First-principles data

WC predicts that SnO2 (Fd-3m) has a computed smallest direct gap of 1.471 eV. When SnO2 (rutile, P42/mnm) is measured, the band gap is 3.5 eV. DFT (PBE) predicts that rock-salt lead sulfide has a bulk modulus of 53 GPa. Measurements on it find a bulk modulus of 62 GPa (cubic, polycrystal, 293 K). HSE06@PBE gives Ga8P7Sb (Cm) (+4.5% uniaxial strain along [010], other dimensions held) a computed band gap of 0.88 eV. DFT (PBEsol) predicts that ordered Hf<sub>0.25</sub>Ti<sub>0.75</sub>Se<sub>2</sub> (Cmmm) has a density of 6.446 g/cm³, a mean distance to the nearest neighbour of 2.641 Å, a lattice constant a of 7.887 Å, a lattice constant b of 13.02 Å, a lattice constant c of 4.787 Å and a mean distance from the Ti site to its 8 nearest neighbours of 2.720 Å. MACE-MPA-0 (machine-learned potential) predicts that FeCoNi<sub>6</sub> (P4/mmm) has a volume of 11.1 Å³ per atom. mBJ gives ScLaBiFeO6 (R3) (+2.4% biaxial strain in the (0001) plane) a magnetic moment of 0.50 μB per atom. AM05 gives CrFeNi<sub>2</sub> (Pmmm) a density of states within about 0.4 eV of the Fermi level of 1.128 states/eV per atom and a largest spin moment on one atom of 2.448 μB. PET-OMat-S+D3(BJ) (machine-learned potential) predicts that BaPbHf<sub>2</sub>O<sub>6</sub> (P4/mmm) (shear strain of +6.75% between the [110] and [001] directions) has an energy relative to the unstrained cell of 16.38 meV/atom and a shear stress of 5.435 GPa.